When the vacancy-mediated Si self-diffusion jump in HfSi (space group Pnma, orthorhombic) (jump distance 2.45 Å, fractional displacement (-0.09, 0.5, 0.28)) is calculated with RPBE + a wind-force scattering model (remark: the same calculation in r2SCAN missed its lab check; its sign is often wrong in transition metals), the electron-wind coefficient K, the wind's effective charge times the resistivity (negative if pushed along the electron flow) (current along the jump) is -99 μΩ cm.
When the exchange of a solute V atom with a neighboring Ta vacancy in Ta (space group Im3̄m, cubic) (jump distance 2.86 Å, fractional displacement (0.5, 0.5, 0.5)) is calculated with PBEsol + a wind-force scattering model (remark: the same calculation in r2SCAN missed its lab check; not relaxed in its magnetic state; its sign is often wrong in transition metals), the electron-wind coefficient K, the wind's effective charge times the resistivity (negative if pushed along the electron flow) (current along the jump) is 111 μΩ cm.
When the jump of one host Al atom into a neighboring Al vacancy in Al2Ti (space group Cmmm) (2.88 Å jump with fractional vector 0, -0.17, 0.5, from the 2b Al site to the 4j Al site, with the a axis shorter than b) is calculated with PBEsol + a wind-force scattering model (remark: the same calculation in r2SCAN missed its lab check; the scattering model may not suit this case; its sign is often wrong in transition metals), the electron-wind coefficient K, the wind's effective charge times the resistivity (negative if pushed along the electron flow) (current along the jump) is -51 μΩ cm.
When the vacancy-mediated Ta self-diffusion jump in Si₂Ta (space group P6₂22, hexagonal) (jump distance 3.24 Å, fractional displacement (0.5, 0, -0.33)) is calculated with LAK + a wind-force scattering model (remark: the same calculation in r2SCAN missed its lab check; its sign is often wrong in transition metals), the electron-wind coefficient K, the wind's effective charge times the resistivity (negative if pushed along the electron flow) (current along the jump) is -381 μΩ cm.
When the vacancy-mediated Ni self-diffusion jump in NiSi (space group Pnma, orthorhombic) (jump distance 2.64 Å, fractional displacement (-0.5, 0, 0.12)) is calculated with LAK + a wind-force scattering model (remark: the same calculation in r2SCAN missed its lab check; its sign is often wrong in transition metals), the electron-wind coefficient K, the wind's effective charge times the resistivity (negative if pushed along the electron flow) (current along the jump) is -188 μΩ cm.
When the exchange of a solute Zn atom with a neighboring Mo vacancy in Mo (space group Im3̄m, cubic) (jump distance 2.73 Å, fractional displacement (0.5, 0.5, 0.5)) is calculated with RPBE + a wind-force scattering model (remark: the same calculation in r2SCAN missed its lab check; the calculated sign isn't robust; its sign is often wrong in transition metals), the electron-wind coefficient K, the wind's effective charge times the resistivity (negative if pushed along the electron flow) (current along the jump) is 11 μΩ cm.
We ran PBEsol + a wind-force scattering model on the vacancy-mediated Rh self-diffusion jump in AlRh (space group Pm3̄m, cubic) (jump distance 2.98 Å, fractional displacement (1, 0, 0)) (remark: the same calculation in r2SCAN missed its lab check; the scattering model may not suit this case; its sign is often wrong in transition metals) and found that its electron-wind coefficient K, the wind's effective charge times the resistivity (negative if pushed along the electron flow) (current along the jump) is 78 μΩ cm.
We ran RPBE + a wind-force scattering model on the jump of one host Al atom into a neighboring Al vacancy in RuAl (space group Pm-3m) (2.98 Å jump with fractional vector 1, 0, 0) (remark: the same calculation in r2SCAN missed its lab check; not relaxed in its magnetic state; its sign is often wrong in transition metals) and found that its electron-wind coefficient K, the wind's effective charge times the resistivity (negative if pushed along the electron flow) (current along the jump) is 106 μΩ cm.
We ran RPBE + a wind-force scattering model on the jump of one host Al atom into a neighboring Al vacancy in Al3Nb (space group I4/mmm) (2.71 Å jump with fractional vector -0.5, 0.5, 0, from the 4d Al site to an equivalent one, D022 structure) (remark: the same calculation in r2SCAN missed its lab check; the scattering model may not suit this case; may be far off, as the crystal has few carriers; its sign is often wrong in transition metals) and found that its electron-wind coefficient K, the wind's effective charge times the resistivity (negative if pushed along the electron flow) (current along the jump) is -104 μΩ cm.
When the jump of one host Ir atom into a neighboring Ir vacancy in IrSi (space group Pnma) (3.04 Å jump with fractional vector 0, -0.5, -0.41) is calculated with LAK + a wind-force scattering model (remark: the same calculation in r2SCAN missed its lab check; the crystal distorts easily, so it may depend on the cell; may depend on the cell's size; its sign is often wrong in transition metals), the electron-wind coefficient K, the wind's effective charge times the resistivity (negative if pushed along the electron flow) (current along the jump) is 259 μΩ cm.
When the vacancy-mediated Zr self-diffusion jump in AlZr (space group Cmcm, orthorhombic) (jump distance 3.36 Å, fractional displacement (0.5, -0.18, 0.5)) is calculated with PBEsol + a wind-force scattering model (remark: the same calculation in r2SCAN missed its lab check; its sign is often wrong in transition metals), the electron-wind coefficient K, the wind's effective charge times the resistivity (negative if pushed along the electron flow) (current along the jump) is 201 μΩ cm.
We ran RPBE + a wind-force scattering model on the vacancy-mediated Si self-diffusion jump in Si₂Ti (space group Cmcm, orthorhombic) (Si(4c) → Si(4c), d = 3.13 Å, jump vector (0.5, -0.19, 0) in units of a, b, c, shortest Si-Si distance 2.38 Å at the initial site and 2.51 Å at the final site, Si being the nearest neighbor at both) (remark: the same calculation in r2SCAN missed its lab check; the scattering model may not suit this case; its sign is often wrong in transition metals) and found that its electron-wind coefficient K, the wind's effective charge times the resistivity (negative if pushed along the electron flow) (current along the jump) is -113 μΩ cm.